DFT results

Calculations on Cd2CsRbAs2 in P-3m1 with PBEsol yield a formation energy from the elements of -0.38 eV atom⁻¹.
Calculations on IrYP2 in I-4m2 (fixed YNiP2 cell) with PET-OMat-S (machine-learned potential) yield a lowest zone-center optical phonon frequency (negative if imaginary) of 88.58 1/cm.
With r2SCAN+D3(BJ), we obtain for Y2O2BrI in P4mm (+2.25% shear strain between [110] and [001]) a lowest zone-center optical phonon frequency (negative if imaginary) of 63.21 1/cm.
Calculations on tantalum digermanide in P6222 with r2SCAN yield a lowest zone-center optical phonon frequency (negative if imaginary) of 82.05 1/cm.